Calculated properties

r²SCAN+rVV10 gives the reaction In-O + H2S → In-SH + H-O of one molecule with one In-O bond in In2O3 (amorphous) (final state of the reaction at one typical site: 2.14 Å bond, attacked In with 6 O neighbors, leaving O with 3 In neighbors, angles to the bond 100° and 118°) (remark: a learned potential made the glass; other bonds change too; the molecule falls apart with no barrier; the attacked bond doesn't fully break) a net atomic charge on the attacked In (Bader) of 1.90 e, a Bader charge of the leaving oxygen of -1.31 e, a Bader charge of the sulfur from the molecule of -0.45 e and a transferred-H Bader charge of 0.61 e.